Relaxed structures from a DFT study of interstitial Cu at the threading screw (c-type) dislocation in GaN (P63mc)

They can include metastable forms and reference structures, such as a clean host or a free molecule. Learned potentials proposed many of the starting structures, and made any amorphous part.

The defect in the dipole's cell (CuGa336N336, charge -1), relaxed in r2SCAN:
673
Lattice="17.5781 -19.2567 2.5678 20.6375 19.2567 -2.5087 0 0 10.3674" pbc="T T T"
N 16.97 10.527 -1.356
N 15.385 13.291 -1.428
N 23.319 10.56 -1.297
N 24.9 13.331 -1.285
N 20.148 10.542 -1.248
N 18.562 13.295 -1.207
N 21.731 13.318 -1.164
N 20.13 16.077 -0.959
N 23.3 16.093 -0.99
Ga 13.75 8.695 -0.933
Ga 26.524 8.73 -0.864
Ga 15.347 11.45 -0.827
Ga 15.344 5.948 -0.666
Ga 24.928 5.983 -0.656
Ga 16.942 8.699 -0.695
Ga 23.333 8.725 -0.657
Ga 24.927 11.478 -0.722
Ga 20.14 8.71 -0.6
Ga 18.542 11.447 -0.631
Ga 21.735 11.466 -0.598
Ga 16.943 14.19 -0.6
Ga 18.542 5.961 -0.512
Ga 21.736 5.974 -0.507
Ga 20.132 14.207 -0.471
Ga 23.324 14.222 -0.508
Ga 16.952 3.214 -0.33
Ga 20.143 3.224 -0.279
Ga 23.328 3.239 -0.341
Ga 18.524 16.952 -0.266
N 4.247 3.24 -0.246
Ga 21.709 16.964 -0.229
Ga 12.195 0.466 0.021
Ga 15.381 0.471 -0.008
Ga 18.561 0.472 0.002
Ga 21.727 0.482 0.007
Ga 24.864 0.504 -0.026
N 7.492 3.229 0.059
N 32.799 3.308 0.083
N 9.261 0.393 0.236
Ga 2.628 2.288 0.237
Ga 23.37 -2.27 0.364
Ga 5.825 2.287 0.356
Ga 34.41 2.283 0.415
Ga 13.823 -2.277 0.487
N 9.05 5.945 0.496
N 31.223 6.011 0.542
Ga 26.545 -2.255 0.573
Cu 30.5 0.31 0.695
N 10.618 8.696 0.68
Ga 24.968 -5.031 0.758
N 8.948 -3.139 0.785
N 10.736 3.212 0.804
N 29.48 3.352 0.777
N 29.651 8.758 0.772
N 7.432 -5.918 0.933
Ga 12.243 -5.015 0.921
Ga 10.633 -2.237 0.945
Ga 9.048 2.386 0.872
Ga 7.391 5.03 0.871
Ga 32.888 5.088 0.909
Ga 31.207 2.503 0.977
N 12.22 5.941 0.963
N 28.017 6.032 0.969
N 13.792 8.691 1.022
Ga 28.134 -5.033 1.143
N 31.363 -3.167 1.072
Ga 8.985 7.775 1.14
N 26.467 8.762 1.089
N 15.392 11.432 1.127
Ga 10.65 -7.761 1.164
N 24.894 11.509 1.233
N 5.817 -3.16 1.322
N 15.37 5.917 1.29
N 24.89 5.967 1.298
N 16.964 8.681 1.259
N 23.309 8.725 1.296
N 18.559 11.451 1.321
Ga 29.739 -7.796 1.416
Ga 9.063 -4.977 1.376
N 13.797 3.137 1.434
N 26.459 3.192 1.366
Ga 10.581 5.023 1.385
Ga 29.664 5.134 1.409
N 18.549 5.931 1.442
N 21.725 5.948 1.447
N 20.139 8.701 1.353
N 21.727 11.479 1.355
N 16.989 14.203 1.351
N 23.31 14.256 1.446
Ga 7.478 -7.764 1.517
N 34.542 -3.199 1.485
Ga 29.674 -2.269 1.469
Ga 12.163 7.784 1.523
N 20.145 14.232 1.481
Ga 31.329 -5.032 1.623
N 16.967 3.166 1.627
N 23.314 3.188 1.616
Ga 28.094 7.848 1.585
Ga 13.756 10.534 1.622
N 7.164 -0.369 1.668
N 28.034 0.346 1.671
N 20.145 3.18 1.677
Ga 26.515 10.586 1.735
N 18.565 16.992 1.687
N 21.722 17.003 1.725
Ga 5.877 -5.027 1.794
N 4.17 -0.389 1.809
N 32.993 -0.4 1.818
Ga 26.518 5.069 1.848
Ga 15.346 7.781 1.827
Ga 15.369 13.253 1.805
Ga 7.398 -2.249 1.896
N 1.04 -0.41 1.852
N 36.114 -0.411 1.9
N 15.408 0.398 1.947
N 24.916 0.419 1.936
Ga 28.1 2.311 1.879
Ga 13.75 5.027 1.861
Ga 24.926 7.818 1.866
Ga 16.95 10.523 1.875
Ga 23.333 10.562 1.933
Ga 24.927 13.326 1.944
N 29.248 -0.401 2.009
N 12.248 0.292 1.976
N 18.577 0.42 1.958
N 21.748 0.427 1.964
Ga 18.544 7.788 1.991
Ga 21.738 7.803 2.005
Ga 20.143 10.54 1.982
Ga 18.551 13.274 2.021
Ga 32.917 -2.299 2.101
Ga 12.227 2.222 2.052
Ga 16.948 5.042 2.092
Ga 23.333 5.061 2.092
Ga 21.736 13.3 2.065
Ga 4.251 -2.278 2.191
N 2.621 2.353 2.193
Ga 20.143 5.051 2.162
Ga 23.324 16.059 2.237
N 15.383 -16.028 2.339
N 18.606 -16.022 2.261
N 17.012 -2.332 2.279
N 20.198 -2.325 2.255
N 23.394 -2.328 2.323
Ga 8.805 0.347 2.311
Ga 15.378 2.29 2.315
Ga 24.923 2.317 2.283
N 5.805 2.381 2.306
Ga 20.134 16.038 2.268
N 13.835 -2.355 2.438
Ga 18.559 2.302 2.394
Ga 21.743 2.31 2.393
N 34.431 2.37 2.383
N 17.003 -13.284 2.523
N 20.211 -13.285 2.518
N 18.611 -5.067 2.485
N 21.804 -5.068 2.523
N 18.609 -10.546 2.616
N 17.015 -7.802 2.639
N 20.21 -7.808 2.616
N 15.419 -5.072 2.592
N 26.616 -2.358 2.552
Ga 2.608 0.463 2.592
Ga 5.719 0.475 2.589
N 23.423 -13.294 2.691
N 13.811 -13.246 2.692
N 21.813 -10.551 2.683
N 15.414 -10.53 2.705
N 23.408 -7.811 2.744
N 24.998 -5.068 2.713
Ga 16.999 -0.449 2.699
Ga 20.169 -0.445 2.698
Ga 23.339 -0.437 2.716
Ga 26.491 -0.449 2.724
Ga 34.545 0.445 2.669
Ga 37.678 0.454 2.667
Ga 31.602 0.788 2.695
Ga 17.005 -16.973 2.813
N 13.816 -7.801 2.813
Ga 13.842 -0.454 2.755
N 8.964 2.273 2.829
N 7.421 5.058 2.825
N 25.013 -10.56 2.908
N 12.205 -10.513 2.944
N 12.233 -5.08 2.873
N 10.679 -2.415 2.905
N 32.882 5.181 2.865
N 26.598 -7.812 3.014
Ga 18.611 -3.198 2.976
Ga 21.792 -3.194 3.002
N 31.226 2.701 2.953
Ga 4.201 3.212 2.98
Ga 18.605 -14.221 3.071
N 10.61 -7.755 3.121
N 28.197 -5.072 3.102
Ga 15.442 -3.203 3.071
Ga 10.716 -0.529 3.11
N 9.03 7.761 3.098
Ga 15.414 -14.221 3.154
Ga 21.79 -14.222 3.151
Ga 20.2 -11.467 3.246
Ga 17.028 -5.953 3.21
Ga 20.204 -5.953 3.179
Ga 24.985 -3.184 3.157
Ga 17.017 -11.467 3.254
Ga 18.613 -8.71 3.263
Ga 21.793 -8.711 3.319
Ga 23.384 -5.952 3.295
N 9.01 -4.981 3.337
Ga 7.375 3.179 3.272
N 10.627 4.969 3.347
Ga 23.381 -11.472 3.4
Ga 13.839 -11.437 3.42
Ga 15.435 -8.704 3.359
N 29.785 -7.807 3.373
Ga 13.854 -5.962 3.397
Ga 12.302 -3.232 3.373
N 29.941 -2.473 3.429
Ga 32.938 3.335 3.359
N 29.605 5.138 3.359
Ga 24.971 -8.719 3.524
N 7.43 -7.739 3.474
N 12.205 7.747 3.481
N 28.055 7.842 3.541
Ga 12.241 -8.685 3.596
Ga 26.554 -5.959 3.573
N 31.421 -5.093 3.578
N 13.793 10.519 3.577
Ga 10.651 -11.431 3.728
Ga 10.655 -5.921 3.743
Ga 28.195 -3.228 3.65
Ga 8.978 5.923 3.721
N 26.484 10.586 3.69
Ga 28.151 -8.717 3.847
N 5.845 -4.972 3.752
N 27.991 2.292 3.824
N 13.796 4.984 3.818
N 26.462 5.059 3.805
Ga 31.291 5.989 3.763
N 15.378 7.758 3.782
N 24.895 7.811 3.821
N 16.971 10.525 3.828
N 15.387 13.286 3.757
Ga 9.062 -8.674 3.928
N 7.43 -2.165 3.854
N 18.556 7.774 3.943
Ga 10.573 8.695 3.908
N 20.148 10.541 3.934
N 23.317 10.564 3.887
N 24.897 13.337 3.899
Ga 29.754 -5.968 3.988
Ga 9.079 -3.157 3.99
N 33.017 -2.294 4.044
Ga 29.76 -0.643 3.974
N 12.241 2.179 3.996
Ga 10.563 3.138 3.998
Ga 29.639 3.301 3.968
N 16.967 5.01 4.046
N 23.306 5.039 4.046
N 21.729 7.791 3.957
Ga 29.7 8.744 3.999
N 18.565 13.292 3.973
N 21.73 13.319 4.019
N 4.258 -2.229 4.147
N 20.14 5.026 4.115
Ga 7.477 -5.919 4.161
N 24.878 2.283 4.236
Ga 12.154 5.93 4.19
Ga 28.09 6.02 4.214
N 20.13 16.076 4.224
N 23.298 16.095 4.193
Ga 31.404 -3.302 4.335
N 15.381 2.249 4.268
N 18.557 2.266 4.348
N 21.727 2.275 4.347
Ga 13.751 8.695 4.25
Ga 26.512 8.751 4.323
Ga 15.348 11.446 4.359
Ga 5.897 -3.171 4.548
N 2.652 0.504 4.545
N 5.851 0.537 4.521
Ga 15.344 5.948 4.518
Ga 24.92 5.99 4.527
Ga 16.943 8.698 4.489
Ga 23.329 8.728 4.527
Ga 24.922 11.486 4.464
N 31.36 0.397 4.556
N 34.534 0.493 4.62
N 37.69 0.495 4.621
Ga 26.513 3.256 4.586
Ga 20.138 8.71 4.584
Ga 18.543 11.446 4.551
Ga 21.733 11.467 4.586
Ga 16.949 14.186 4.579
Ga 34.544 -3.25 4.704
N 13.774 -0.503 4.71
N 16.973 -0.487 4.654
N 20.151 -0.482 4.651
N 23.304 -0.483 4.669
N 26.394 -0.489 4.678
Ga 13.742 3.201 4.657
Ga 18.542 5.961 4.672
Ga 21.734 5.974 4.677
Ga 20.132 14.206 4.712
Ga 23.322 14.225 4.676
N 17.009 -16.911 4.77
Ga 23.328 3.241 4.844
N 18.594 -3.223 4.931
Ga 7.506 -0.401 4.907
Ga 28.026 0.502 4.873
N 4.25 3.24 4.937
Ga 16.952 3.214 4.854
Ga 20.144 3.224 4.906
Ga 18.524 16.945 4.924
N 18.607 -14.171 5.026
N 15.39 -3.224 5.027
N 21.793 -3.227 4.958
Ga 32.936 -0.535 5.007
Ga 4.26 -0.448 5.044
Ga 21.707 16.964 4.955
N 15.412 -14.165 5.11
N 21.801 -14.168 5.104
N 20.206 -5.965 5.133
N 24.996 -3.233 5.117
Ga 1.064 -0.462 5.083
Ga 36.102 -0.481 5.137
N 10.463 -0.4 5.091
N 17.009 -11.433 5.208
N 20.207 -11.439 5.198
N 18.608 -8.7 5.216
N 17.005 -5.957 5.163
Ga 12.195 0.466 5.205
Ga 15.382 0.471 5.176
Ga 18.564 0.473 5.187
Ga 21.734 0.482 5.192
Ga 24.878 0.51 5.161
N 7.494 3.228 5.243
N 15.41 -8.682 5.312
N 21.809 -8.709 5.273
N 23.407 -5.974 5.251
N 12.166 -3.196 5.336
N 32.879 3.259 5.301
N 23.407 -11.455 5.353
N 13.82 -11.395 5.374
N 13.796 -5.949 5.353
N 9.261 0.392 5.42
Ga 2.634 2.288 5.421
Ga 18.602 -16.048 5.488
N 25.007 -8.73 5.479
N 26.603 -5.981 5.529
Ga 17.005 -2.279 5.508
Ga 20.19 -2.277 5.483
Ga 23.373 -2.269 5.546
Ga 5.827 2.286 5.54
Ga 15.42 -16.051 5.552
N 12.201 -8.677 5.552
N 28.222 -3.212 5.6
Ga 34.492 2.255 5.609
Ga 20.195 -13.296 5.747
N 10.61 -11.42 5.684
N 10.591 -5.919 5.702
Ga 18.61 -5.029 5.715
Ga 13.824 -2.276 5.671
Ga 26.549 -2.257 5.747
N 9.05 5.942 5.68
N 31.245 5.98 5.723
Ga 17.019 -13.295 5.751
Ga 18.61 -10.54 5.846
N 28.197 -8.736 5.804
Ga 20.203 -7.786 5.846
Ga 15.427 -5.029 5.823
Ga 21.793 -5.031 5.752
Ga 23.375 -13.306 5.918
Ga 13.866 -13.243 5.927
Ga 15.439 -10.52 5.938
Ga 21.791 -10.546 5.913
N 9.019 -8.675 5.884
Ga 17.024 -7.778 5.871
N 29.797 -5.966 5.946
Ga 24.971 -5.03 5.941
Ga 31.293 2.31 5.893
N 29.598 3.226 5.917
N 10.617 8.69 5.864
Ga 13.837 -7.775 6.044
Ga 23.386 -7.793 5.973
N 8.947 -3.135 5.97
N 10.737 3.211 5.989
N 29.66 8.742 5.956
Ga 24.975 -10.562 6.135
N 7.43 -5.912 6.117
Ga 12.244 -5.011 6.105
Ga 10.634 -2.236 6.129
Ga 9.049 2.385 6.056
Ga 7.391 5.028 6.055
Ga 32.897 5.054 6.11
N 12.22 5.938 6.147
Ga 12.244 -10.518 6.173
Ga 26.561 -7.8 6.24
N 28.069 5.976 6.169
N 13.792 8.685 6.206
Ga 10.651 -7.753 6.348
Ga 28.139 -5.037 6.32
N 31.402 -3.184 6.264
Ga 8.983 7.772 6.323
N 26.486 8.739 6.278
N 15.394 11.423 6.312
N 16.966 8.676 6.443
N 24.901 11.5 6.418
N 5.816 -3.157 6.506
N 26.508 3.168 6.546
N 15.371 5.914 6.474
N 24.907 5.954 6.482
N 20.145 8.693 6.537
N 23.317 8.719 6.481
N 18.568 11.435 6.503
N 21.732 11.474 6.539
N 17.01 14.161 6.528
Ga 29.741 -7.795 6.6
Ga 9.063 -4.974 6.56
Ga 29.707 -2.277 6.6
N 13.798 3.135 6.618
Ga 10.582 5.021 6.569
Ga 29.719 5.035 6.575
N 18.553 5.928 6.626
N 21.733 5.942 6.631
N 23.315 14.254 6.63
Ga 7.476 -7.756 6.702
N 34.557 -3.205 6.653
Ga 12.163 7.781 6.706
N 20.151 14.227 6.666
Ga 31.333 -5.04 6.827
N 28.211 0.354 6.839
N 16.97 3.164 6.811
N 23.335 3.181 6.801
Ga 28.116 7.813 6.768
Ga 13.757 10.528 6.805
N 7.163 -0.367 6.852
N 32.944 -0.42 6.947
N 20.152 3.177 6.861
Ga 26.524 10.572 6.919
N 18.57 16.984 6.878
N 21.726 17.003 6.909
Ga 5.876 -5.024 6.978
N 1.032 -0.409 7.037
N 4.167 -0.388 6.993
Ga 13.751 5.026 7.045
Ga 26.536 5.049 7.029
Ga 15.347 7.778 7.011
Ga 15.372 13.247 6.985
Ga 7.397 -2.247 7.08
N 36.087 -0.42 7.095
N 29.493 -0.338 7.135
N 15.41 0.397 7.131
N 18.582 0.42 7.142
N 21.764 0.425 7.148
N 24.958 0.41 7.12
Ga 28.158 2.293 7.058
Ga 24.934 7.808 7.05
Ga 16.953 10.518 7.058
Ga 23.338 10.557 7.117
Ga 24.932 13.321 7.128
N 12.249 0.291 7.16
Ga 12.228 2.221 7.236
Ga 18.547 7.785 7.174
Ga 21.744 7.797 7.189
Ga 20.15 10.531 7.166
Ga 18.565 13.253 7.206
Ga 21.741 13.297 7.249
Ga 32.939 -2.325 7.279
Ga 16.95 5.04 7.276
Ga 20.148 5.049 7.346
Ga 23.343 5.055 7.277
N 18.618 -16.019 7.443
Ga 4.25 -2.276 7.376
N 20.199 -2.325 7.438
N 2.62 2.353 7.378
Ga 23.327 16.058 7.421
N 15.414 -16.019 7.51
N 17.012 -2.333 7.462
N 23.394 -2.329 7.505
Ga 8.805 0.348 7.496
Ga 15.38 2.29 7.499
Ga 24.949 2.309 7.466
N 5.804 2.382 7.49
Ga 20.142 16.036 7.453
N 13.835 -2.356 7.622
Ga 18.564 2.301 7.578
Ga 21.754 2.307 7.577
N 34.456 2.337 7.568
N 17.008 -13.282 7.706
N 20.213 -13.285 7.701
N 18.61 -5.067 7.669
N 21.801 -5.068 7.706
N 26.612 -2.377 7.722
Ga 31.369 0.417 7.735
N 18.61 -10.545 7.8
N 17.013 -7.804 7.824
N 20.209 -7.808 7.8
N 15.418 -5.073 7.776
Ga 34.486 0.429 7.846
Ga 2.602 0.463 7.776
Ga 5.716 0.476 7.773
Ga 37.66 0.452 7.848
N 13.813 -13.262 7.883
N 23.422 -13.297 7.874
N 21.812 -10.552 7.867
N 15.413 -10.535 7.892
N 23.404 -7.814 7.927
N 24.991 -5.073 7.897
Ga 13.844 -0.455 7.939
Ga 26.553 -0.458 7.888
Ga 17.002 -0.45 7.883
Ga 20.177 -0.445 7.881
Ga 23.361 -0.438 7.899
N 31.262 2.316 7.904
Ga 17.024 -16.973 7.996
N 13.815 -7.804 7.998
N 8.964 2.273 8.013
N 7.42 5.058 8.008
N 25.008 -10.57 8.09
N 12.206 -10.522 8.129
N 12.233 -5.082 8.057
N 10.68 -2.416 8.089
N 32.849 5.076 8.055
N 26.584 -7.841 8.194
Ga 18.611 -3.198 8.16
Ga 21.791 -3.194 8.186
Ga 4.2 3.212 8.164
Ga 15.426 -14.224 8.341
Ga 18.608 -14.221 8.256
Ga 21.791 -14.224 8.335
N 10.611 -7.76 8.305
N 28.16 -5.155 8.272
Ga 15.442 -3.204 8.255
Ga 24.975 -3.185 8.341
Ga 10.716 -0.53 8.294
N 9.029 7.761 8.281
Ga 17.018 -11.467 8.439
Ga 20.199 -11.468 8.43
Ga 18.612 -8.711 8.447
Ga 17.027 -5.954 8.394
Ga 20.202 -5.953 8.363
Ga 15.434 -8.707 8.544
Ga 21.79 -8.713 8.503
Ga 23.377 -5.954 8.479
N 9.011 -4.983 8.521
N 29.826 -2.668 8.511
Ga 7.375 3.179 8.456
Ga 32.859 3.18 8.482
N 10.626 4.969 8.53
N 29.651 5.003 8.533
Ga 23.378 -11.477 8.584
Ga 13.837 -11.449 8.607
N 29.784 -7.821 8.556
Ga 13.854 -5.965 8.581
Ga 12.302 -3.233 8.557
Ga 24.961 -8.733 8.708
N 7.435 -7.746 8.659
N 12.204 7.747 8.665
N 28.074 7.797 8.721
Ga 12.241 -8.693 8.78
Ga 26.525 -6 8.76
N 31.417 -5.111 8.774
Ga 28.11 -3.334 8.82
N 13.792 10.519 8.762
Ga 10.655 -11.455 8.91
Ga 10.656 -5.925 8.927
N 5.848 -4.975 8.935
Ga 8.978 5.922 8.905
N 26.491 10.569 8.873
Ga 28.148 -8.725 9.029
N 7.431 -2.166 9.038
N 27.984 2.243 9.017
N 13.796 4.984 9.002
N 26.469 5.037 8.983
Ga 31.29 5.948 8.951
N 15.378 7.759 8.966
N 24.901 7.801 9.004
Ga 9.065 -8.686 9.112
Ga 29.576 -0.887 9.07
N 18.556 7.775 9.127
N 21.731 7.79 9.141
Ga 10.572 8.694 9.091
Ga 29.747 -5.981 9.172
Ga 9.08 -3.159 9.174
N 33.072 -2.403 9.209
N 12.24 2.179 9.18
Ga 10.562 3.138 9.181
Ga 29.673 3.162 9.194
N 16.967 5.011 9.23
N 23.31 5.037 9.229
Ga 29.703 8.727 9.183
Ga 7.479 -5.924 9.345
N 4.26 -2.229 9.331
N 20.141 5.026 9.299
N 31.336 -0.276 9.445
N 24.877 2.277 9.417
Ga 12.153 5.93 9.374
Ga 28.115 5.964 9.386
Ga 31.38 -3.285 9.492
N 15.381 2.248 9.452
N 18.556 2.266 9.532
N 21.725 2.274 9.53
Ga 5.898 -3.172 9.731
N 2.648 0.504 9.728
N 5.85 0.538 9.704
N 16.971 -0.488 9.837
N 20.146 -0.483 9.834
N 23.292 -0.487 9.849
N 26.359 -0.512 9.838
N 34.493 0.485 9.802
N 37.679 0.495 9.801
Ga 13.741 3.201 9.84
Ga 26.514 3.245 9.778
Ga 34.574 -3.306 9.895
N 13.773 -0.504 9.894
N 17.009 -16.915 9.954
N 18.592 -3.225 10.115
N 21.79 -3.229 10.142
Ga 7.505 -0.401 10.09
Ga 27.982 0.483 10.051
N 18.604 -14.174 10.211
N 15.389 -3.227 10.211
Ga 32.974 -0.625 10.191
Ga 4.258 -0.447 10.227
N 15.406 -14.181 10.297
N 21.799 -14.168 10.288
N 17.002 -5.962 10.348
N 20.204 -5.967 10.317
N 24.992 -3.236 10.302
Ga 1.058 -0.46 10.264
Ga 36.088 -0.475 10.311
N 10.462 -0.401 10.274
N 17.005 -11.44 10.393
N 20.205 -11.44 10.382
N 18.606 -8.703 10.4
N 23.405 -5.976 10.435
N 23.405 -11.456 10.537
N 15.404 -8.696 10.497
N 21.807 -8.71 10.457
N 13.795 -5.955 10.537
N 12.165 -3.199 10.52
N 13.805 -11.433 10.559
Ga 15.414 -16.065 10.747
Ga 18.599 -16.051 10.673
N 12.199 -8.691 10.736
N 25.005 -8.733 10.665
N 26.597 -5.987 10.719
Ga 17.004 -2.28 10.692
Ga 20.188 -2.278 10.667
N 28.202 -3.225 10.782
Ga 17.011 -13.302 10.936
Ga 20.192 -13.297 10.931
N 10.609 -11.456 10.867
N 10.591 -5.925 10.886
Ga 18.608 -5.032 10.899
Ga 21.791 -5.033 10.936
Ga 18.606 -10.543 11.03
N 28.195 -8.738 10.987
Ga 20.201 -7.788 11.03
Ga 15.425 -5.032 11.007
Ga 13.834 -13.296 11.107
Ga 23.374 -13.306 11.102
Ga 15.426 -10.539 11.12
Ga 21.789 -10.547 11.097
N 9.021 -8.69 11.067
Ga 17.019 -7.785 11.055
N 29.787 -5.969 11.131
Ga 13.833 -7.782 11.228
Ga 23.384 -7.794 11.157
Ga 24.974 -10.563 11.32
Ga 12.239 -10.536 11.355
Ga 26.559 -7.802 11.427
